First-principles data

crystal; system; functional; remark; transport cross-section σtr at E = 100 eV [Å²]; transport cross-section σtr at E = 300 eV [Å²]; transport cross-section σtr at E = 1000 eV [Å²]; transport cross-section σtr at E = 3000 eV [Å²]
Y–Nb pair (neutral atoms, isolated); lowest electronic state obtained, classical binary collision, repulsive part of the potential only, energy in the centre-of-mass frame; scalar-relativistic ωB97M-V; not checked against measurements; 4.76; 3.07; 1.68; 0.868
H–Re pair (neutral atoms, isolated); lowest electronic state obtained, classical binary collision, repulsive part of the potential only, energy in the centre-of-mass frame; scalar-relativistic Hartree-Fock; not checked against measurements; 1.20; 0.589; 0.227; 0.0841
K–La pair (neutral atoms, isolated); lowest electronic state obtained, classical binary collision, repulsive part of the potential only, energy in the centre-of-mass frame; scalar-relativistic r2SCAN; not checked against measurements; 4.94; 2.91; 1.45; 0.722
Na–Sn pair (neutral atoms, isolated); lowest electronic state obtained, classical binary collision, repulsive part of the potential only, energy in the centre-of-mass frame; scalar-relativistic Hartree-Fock; not checked against measurements; 3.65; 2.20; 1.07; 0.503
Ti–Pb pair (neutral atoms, isolated); lowest electronic state obtained, classical binary collision, repulsive part of the potential only, energy in the centre-of-mass frame; scalar-relativistic CCSD(T); "not checked against measurements; less sure, as one determinant describes the pair poorly"; 4.98; 3.03; 1.64; 0.870
an isolated pair of neutral Te and Bi atoms; lowest electronic state found, classical scattering by the repulsive part of the potential, by centre-of-mass energy; scalar-relativistic PBE0; not checked against measurements; 6.24; 4.08; 2.37; 1.32
Ar–Au pair (neutral atoms, isolated); lowest electronic state obtained, classical binary collision, repulsive part of the potential only, energy in the centre-of-mass frame; scalar-relativistic PBE0; not checked against measurements; 4.35; 2.71; 1.49; 0.771
B–Y pair (neutral atoms, isolated); lowest electronic state obtained, classical binary collision, repulsive part of the potential only, energy in the centre-of-mass frame; scalar-relativistic PBE0; not checked against measurements; 2.41; 1.34; 0.596; 0.247
Cl–Pb pair (neutral atoms, isolated); lowest electronic state obtained, classical binary collision, repulsive part of the potential only, energy in the centre-of-mass frame; scalar-relativistic PBE0; not checked against measurements; 4.67; 2.85; 1.53; 0.778
Ar–Cs pair (neutral atoms, isolated); lowest electronic state obtained, classical binary collision, repulsive part of the potential only, energy in the centre-of-mass frame; scalar-relativistic ωB97M-V; not checked against measurements; 5.30; 3.02; 1.45; 0.701
S–Sn pair (neutral atoms, isolated); lowest electronic state obtained, classical binary collision, repulsive part of the potential only, energy in the centre-of-mass frame; scalar-relativistic Hartree-Fock; not checked against measurements; 4.22; 2.51; 1.32; 0.633
Li–Bi pair (neutral atoms, isolated); lowest electronic state obtained, classical binary collision, repulsive part of the potential only, energy in the centre-of-mass frame; scalar-relativistic LDA; not checked against measurements; 2.45; 1.32; 0.582; 0.244
an isolated pair of neutral Ne and Cr atoms; lowest electronic state found, classical scattering by the repulsive part of the potential, by centre-of-mass energy; scalar-relativistic CCSD(T); not checked against measurements; 2.59; 1.37; 0.654; 0.290
Ne–Ru pair (neutral atoms, isolated); lowest electronic state obtained, classical binary collision, repulsive part of the potential only, energy in the centre-of-mass frame; scalar-relativistic PBE0; not checked against measurements; 3.11; 1.80; 0.914; 0.429
Co–Nb pair (neutral atoms, isolated); lowest electronic state obtained, classical binary collision, repulsive part of the potential only, energy in the centre-of-mass frame; scalar-relativistic r2SCAN; not checked against measurements; 3.56; 2.33; 1.35; 0.718
Ne–Au pair (neutral atoms, isolated); lowest electronic state obtained, classical binary collision, repulsive part of the potential only, energy in the centre-of-mass frame; scalar-relativistic LDA; not checked against measurements; 3.50; 2.13; 1.10; 0.547
Ga–Pb pair (neutral atoms, isolated); lowest electronic state obtained, classical binary collision, repulsive part of the potential only, energy in the centre-of-mass frame; scalar-relativistic PBE0; not checked against measurements; 4.85; 3.17; 1.80; 0.991
Si–Xe pair (neutral atoms, isolated); lowest electronic state obtained, classical binary collision, repulsive part of the potential only, energy in the centre-of-mass frame; scalar-relativistic ωB97M-V; not checked against measurements; 4.64; 2.61; 1.29; 0.608
an isolated pair of neutral N and Bi atoms; lowest electronic state found, classical scattering by the repulsive part of the potential, by centre-of-mass energy; scalar-relativistic MP2; not checked against measurements; 3.32; 1.97; 0.982; 0.461
H–V pair (neutral atoms, isolated); lowest electronic state obtained, classical binary collision, repulsive part of the potential only, energy in the centre-of-mass frame; scalar-relativistic PBE0; not checked against measurements; 0.785; 0.354; 0.113; 0.0309
Ag–Sn pair (neutral atoms, isolated); lowest electronic state obtained, classical binary collision, repulsive part of the potential only, energy in the centre-of-mass frame; scalar-relativistic Hartree-Fock; not checked against measurements; 5.43; 3.55; 1.98; 1.08
Fe–Y pair (neutral atoms, isolated); lowest electronic state obtained, classical binary collision, repulsive part of the potential only, energy in the centre-of-mass frame; scalar-relativistic PBE0; not checked against measurements; 3.56; 2.33; 1.34; 0.687
Be–Ru pair (neutral atoms, isolated); lowest electronic state obtained, classical binary collision, repulsive part of the potential only, energy in the centre-of-mass frame; scalar-relativistic r2SCAN; not checked against measurements; 2.14; 1.19; 0.534; 0.223
Co–Ba pair (neutral atoms, isolated); lowest electronic state obtained, classical binary collision, repulsive part of the potential only, energy in the centre-of-mass frame; scalar-relativistic LDA; not checked against measurements; 4.05; 2.68; 1.53; 0.814